Computed values

Compound; Space group; System; Method; Remark; Result
Ca2MgRh2; P4/mbm; -; TM; -; theoretical band gap 0.0 eV
FeSb2; Pnnm; (001) surface, 6.2 Å film; DFT (LDA); doubtful; surface energy 1.4 J/m2
InGa2As3; C2221; -; DFT-HSE06; -; "theoretical widest gap near the Fermi level 0.948 eV; theoretical gap between filled and empty levels 0.948 eV"
F6Hg2Nb; P-31m; neutral vacancy on the F sublattice (V(F)), 27-site supercell; DFT-r2SCAN; -; density of states within about 0.4 eV of the Fermi level 0.037 states/eV per atom
Ca2Ga2SrZn2(11-20) surface; R-3m; film thickness 11.2 Å; PET-OMAD-S (machine-learned potential); -; surface energy 0.8 J/m2
FeS4V2; Pm; -; PET-OMat-S (machine-learned potential); -; "transverse speed of sound in a polycrystal 3.076 km/s; elastic Debye temperature 400.3 K"
RuSn2; I4/mcm; Au substituting for Ru (Au(Ru)), 1 out of 8; DFT-PBEsol; -; substitution energy -0.1 eV
D022 Al3Ti; I4/mmm; Mn substituting for Ti (Mn(Ti)), 1 out of 9; HISS; doubtful; net spin moment of the cell 4.644 μB